Computed values

Formula & System & Functional & Remark & Result \\
\hline
pair of neutral He and Mo atoms in vacuum & lowest electronic state found, relative to the separated-atom limit & scalar-relativistic ωB97M-V & not checked against measurements & pair potential V(r) at r = 0.3 Å 763.3 eV; pair potential V(r) at r = 0.35 Å 544.8 eV; pair potential V(r) at r = 0.4 Å 393.6 eV; pair potential V(r) at r = 0.45 Å 287.3 eV; pair potential V(r) at r = 0.5 Å 212.4 eV; pair potential V(r) at r = 0.6 Å 121.2 eV \\
reaction SeBr(NH2)⁺(g) → Se(NH2)(g) + Br⁺(g) & - & ωB97M-V//ωB97X-D3(BJ) & not checked against measurements & E_diss at 0 K 5.12 eV \\
the gas-phase protolysis Al(CH3)3 + N2H4 → Al(NH2NH)(CH3)2 + CH4 & - & r²SCAN-D4//ωB97X-D3(BJ) & the same calculation in ωB97M-V missed its lab check on activation energies & ΔH‡(298 K) relative to separated reactants on the singlet surface -5.8 kJ/mol \\
Zr(NH2)4 → Zr(NH2)3 + NH2 (gas phase) & - & ωB97M-V//ωB97X-D3(BJ) & not checked against measurements & bond cleavage energy at 0 K 4.27 eV \\